Calculated properties

* triclinic Zr3La2CaSr2O12(1 1 0) surface in P1, triclinic: r²SCAN γ_surf 1.18 J/m^2
* orthorhombic Ca-Zn compound Ca3Zn in Cmcm, orthorhombic, wavelength: 555, thickness: 10: PBEsol smallest principal plasma frequency ħω_p 3.05 eV, intermediate-to-maximum principal plasma frequency ratio 0.91, reflectivity at 555 nm 70 %, quasi-static Q_LSPR (−ε1/ε2) at 555 nm 1.58, perceptual lightness L* 87, a* -1
* cubic Th4N (thorium nitride) in Pm-3m, cubic: r²SCAN heat of formation -0.66 eV atom⁻¹
* ZrZn2Ga in P4/mmm: r²SCAN r2SCAN electron-phonon resistivity at 300 K in the lowest-resistivity direction, including any SOC correction 12.20 μΩ-cm
* rhombohedral FeCd2SbO6 in R3, rhombohedral: Boltzmann equation in r2SCAN off-diagonal fraction κOD/κL at 300 K (BTE, r2SCAN) 4.28 %, average phonon broadening relative to mode frequency at 300 K from the BTE with the r2SCAN functional 2.28 %
* MgTe in F-43m: r²SCAN density ρ 3.73 g/cm3, decomposition energy ΔEd (compound minus competing phases) -525 meV/atom, cohesion energy 3.05 eV atom⁻¹; vs experimental value: MgTe (phase not stated): cohesive energy 132 kcal/mol (four-coordinate structure); MgTe (wurtzite, P63mc): density 3.86 g/cm³ (calculated density)
* rhombohedral Na-Au compound Na8Au3 in R-3m, rhombohedral: r2SCAN+rVV10 width of the hyperbolic energy window 0.00 eV, CIELAB chroma 14, perceptual lightness L* 91, a* -6, yellowness (b*) 12, smallest principal plasma frequency ħω_p 3.37 eV
* orthorhombic Mg2GeSiN4 in Pmn2_1, orthorhombic: Boltzmann equation in r2SCAN off-diagonal fraction κOD/κL at 300 K (BTE, r2SCAN) 0.37 %, r2SCAN Boltzmann-transport lattice thermal conductivity anisotropy (highest/lowest direction) at 300 K 1.67, r2SCAN BTE phonon thermal conductivity κph in the direction of poorest heat conduction at 300 K 44.95 W/mK, average phonon broadening relative to mode frequency at 300 K from the BTE with the r2SCAN functional 0.41 %, average lattice thermal conductivity at 300 K from the Boltzmann transport equation with r2SCAN 63.48 W/mK, r²SCAN κl,avg at T = 300 K and grain size d = 20 nm 9.54 W/mK
* Ba2La2O5 in P21/c, (30-2) surface: r²SCAN γ_surf 0.83 J/m^2
* rhombohedral InZnAsTe in R3m, rhombohedral: AMSET without the carriers' screening of phonons (r2SCAN's bands fitted to HSE06's, with spin-orbit coupling) Seebeck coefficient calculated with AMSET at 900 K and an electron concentration of 10¹⁹ cm⁻³ -137 uV/K, polar optical phonon scattering rate of electrons in the pure crystal at 900 K 38.6 per ps, POP share of the total electron scattering rate at 900 K (pure crystal) 92 %, electron conductivity σn at 900 K (10¹⁹ electrons/cm³, AMSET) 442 S/cm
* In3PTe3 in R3m: r2SCAN+rVV10 magnetic moment per atom 0.00 μ_B/atom
* Ta2Fe3Ge in R-3m: phonons alone in PBEsol, with the spins held in order, at 300 K ρph(300 K) 139.60 μΩ-cm, mean free path of conduction electrons at 300 K limited by lattice vibrations alone 1.4 nm